Computed values

When an O vacancy (charge +1; the missing O was bonded to 2 In and 1 Ga; nearest metals In at 1.1 Å, In at 2.4 Å, Ga at 2.9 Å, Ga at 3.3 Å and Zn at 3.7 Å) in InGaZnO4 (amorphous, quench rate = 270 K/ps) is calculated with HSE06 on r2SCAN geometries (remark: not checked against measurements; a learned potential made the glass; the structure isn't a minimum in HSE06; this form is never the stable one in HSE06), the standard deviation of the whole ESR pattern from In, Ga and H hyperfine splittings is 365.8 mT, the standard deviation of the whole ESR pattern from In, Ga and H hyperfine splittings (without the nucleus that adds most) is 120.3 mT and the participation ratio of the spin (as a share of a cell of about 170 atoms) is 0.044.